Simulation summary

Task: estimate the DFT (PBEsol) result for polar orthorhombic (Pca21) Hf0.5Zr0.5O2 with Dy on 6.25% of the cation sites and compensating vacancies on 1.56% of the O sites (stress-free, one Hf15Zr15Dy2O63 SQS, homogeneous ferroelectric reversal along the tetragonal-mediated path) (remark: the same calculation in r2SCAN+rVV10 missed its lab check; real films switch at far lower fields).
Answer: homogeneous-switching coercive field from the path's steepest slope, forward 10.2 MV/cm and E_c (intrinsic, max. path slope, backward) 8.1 MV/cm

Q: What does DFT (LDA) give for wz-GaN:Ca,Zr with 4.17% Ca and 4.17% Zr as percentages of all cation sites (zero stress, one Ga44Ca2Zr2N48 SQS supercell, coherent switching path through the planar layered-hexagonal structure) (remark: the same calculation in r2SCAN+rVV10 missed its lab check; real films switch at far lower fields)?
A: The homogeneous-switching coercive field from the path's steepest slope, forward is 35.7 MV/cm and the E_c (intrinsic, max. path slope, backward) is 34.5 MV/cm.

Q: What does DFT (LDA) give for polar orthorhombic (Pca21) ZrO2 with Ce on 6.25% of the cation sites ((001) epitaxial film, biaxial strain of 0%, alloy modelled by one Zr30Ce2O64 SQS, spatially uniform switching via a tetragonal structure) (remark: the same calculation in r2SCAN+rVV10 missed its lab check; real films switch at far lower fields)?
A: The homogeneous-switching coercive field from the path's steepest slope, forward is 8.7 MV/cm and the E_c (intrinsic, max. path slope, backward) is 8.3 MV/cm.

Q: What does DFT (r2SCAN) give for wz-GaN:Zn,Nb with 25% Zn and 12.5% Nb as percentages of all cation sites (zero stress, one Ga30Zn12Nb6N48 SQS supercell, coherent switching path through the planar layered-hexagonal structure) (remark: the same calculation in r2SCAN+rVV10 missed its lab check; real films switch at far lower fields)?
A: The homogeneous-switching coercive field from the path's steepest slope, forward is 25.7 MV/cm and the E_c (intrinsic, max. path slope, backward) is 25.4 MV/cm.